formula	symmetry	system	method	result
GeSiS4	I-4	+2.4% uniaxial strain along [110]	RPBE	strain energy 0.723 meV/atom; uniaxial tensile stress (negative in compression) 0.547 GPa
CaF<sub>2</sub>	Pnma	uniaxially strained by -1% along [010]	PET-OMat-S (machine-learned potential)	strain energy 0.368 meV/atom; uniaxial tensile stress (negative in compression) -0.898 GPa
Al<sub>3</sub>BN<sub>4</sub>	P-43m	+3.6% isotropic strain within the (001) plane	PET-OMat-S (machine-learned potential)	strain energy 25.75 meV/atom; average in-plane stress (σ<sub>xx</sub> + σ<sub>yy</sub>)/2 (tensile > 0) 11.32 GPa
ordered Ba<sub>0.5</sub>Sr<sub>0.5</sub>TiO<sub>3</sub>	Pm	+2.4% isotropic strain within the (001) plane	CHGNet 0.3.0 (machine-learned potential)	strain energy 4.478 meV/atom; average in-plane stress (σ<sub>xx</sub> + σ<sub>yy</sub>)/2 (tensile > 0) 3.128 GPa